According to PBEsol ΔSCF on r2SCAN+rVV10 geometries, a surface Hf atom (bonded to 4 F and 4 O; 2.2 Å below the adsorbate-free surface's top heavy atom; one of 2 alike) beside intact adsorbed CoCp(CO)2 on fluorinated (-111) facet of m-HfO2 (θ_F = 18.3 nm⁻²) (θ = 0.76 nm⁻²) (remark: its lab check passed, but had no case like this; the surface is metastable, as it has a lower form; its calibration, in a metal, may not carry over; a bond of the surface opens; less sure, as electrons probably drifted into a level that the hole pulls down; less sure for a transition metal in a compound) has a Hf 4f7/2 binding energy (referenced to the vacuum level of the adsorbate-free surface, calibrated to one measured line) of 24.25 eV.